First-principles data

compound & system & method & remark & result \\
\hline
the gas-phase reaction AlEt2Cl + HF → AlEt2F + HCl & - & transition-state theory on CCSD(T)//PBE0-D3(BJ) & not checked against measurements; the saddle lies below the separated products; the reactants first form a complex; the barrier from the reactants' complex may be much higher & log10 k$_{eff}$ (s⁻¹) per molecule at 100 Pa co-reactant pressure and 200 °C 5.8; log10 k$_{eff}$ (s⁻¹) per molecule at 100 Pa co-reactant pressure and 300 °C 5.2; log10 k$_{eff}$ (s⁻¹) per molecule at 100 Pa co-reactant pressure and 400 °C 4.8 \\
Si$_{0.5}$Ge$_{0.5}$(100)-(2×1):H (1 H per dimer atom) & reaction Ge-H* + Hf(NMe2)4 → Ge-Hf(NMe2)3* + HNMe2 (Hf(NMe2)4 = tetrakis(dimethylamido)hafnium), 1.22 nm² cell & r²SCAN+rVV10 & this method missed its lab check on barriers; one random arrangement of the alloy & activation energy E$_{a}$ referenced to the adsorbed state 0.30 eV; energy of the transition state with respect to the separated reactants -0.39 eV \\